HfTiVMoO8 in P2
functional: DFT (PBEsol)
formation energy: -2.74 eV/atom

CdMg$_{2}$ZnO$_{4}$ in Pm, #6
functional: MACE-MPA-0 (machine-learned potential)
formation energy: -2.04 eV/atom